## α-Al2O3(0001) with mixed termination after chlorination, 5.1 terminal Cl and 5.1 bridging OH per square nanometre, surface Al atom (bonded to 3 O, H and Cl; 1.9 Å below the adsorbate-free surface's top heavy atom) beside the adsorbed product of the step O-H* + SiH2(NEt2)2 → O-SiH2(NEt2)* + HNEt2, surface coverage 0.73 nm⁻²
PBEsol ΔSCF on r2SCAN+rVV10 geometries results
remark: its lab check passed, but had no case like this; the product may have lower forms
XPS chemical shift of Al 2p3/2 from the substrate component: 0.15 eV